DFT (r2SCAN) run on W10Si3B3 (space group No. 42) finished: imaginary dielectric function ε2 (interband only) at 0.5 eV = 165, imaginary dielectric function ε2 (interband only) at 0.75 eV = 91, imaginary dielectric function ε2 (interband only) at 1 eV = 62, imaginary dielectric function ε2 (interband only) at 1.25 eV = 41, imaginary dielectric function ε2 (interband only) at 1.5 eV = 33, imaginary dielectric function ε2 (interband only) at 2 eV = 21
DFT (r2SCAN) run on KBaGaF6 (space group P312) finished: valence-band hole effective mass within the ab plane = 32 m₀, hole effective mass along the c axis = 11 m₀
r2SCAN+rVV10 run on Pb4O2(SO4)(OH)2 (space group No. 2) finished: K/μ = 3.34, longitudinal elastic wave velocity (vl) = 2.57 km/s, vt = 1.19 km/s, average speed of sound = 1.34 km/s, TD = 161 K, minimum phonon thermal conductivity = 0.45 W/m-K
DFT (r2SCAN) run on Nb4FeBi2 (space group No. 140) finished: net spin moment = 0.0 Bohr magnetons per atom
DFT (r2SCAN) run on YHfAg6 (space group Pmm2) finished: mean net atomic charge of Y from Bader analysis = 1.73 e, mean net atomic charge of Hf from Bader analysis = 1.64 e, mean net atomic charge of Ag from Bader analysis = -0.56 e
DFT (r2SCAN) run on Sc2Ni2Ge (space group No. 71) finished: density of states at the Fermi level = 0.70 per eV per atom
r2SCAN+rVV10 run on Am4OBr6 (space group No. 186) finished: E_above_hull = 0.0 meV/atom, cohesive energy = 4.28 eV per atom, volumetric mass density = 8.03 g/cm^3, DFT+SOC formation energy = -2.181 eV per atom
GW (G0W0 from r2SCAN) run on HgCdS2 (space group R3m) finished: computed bandgap = 1.1 eV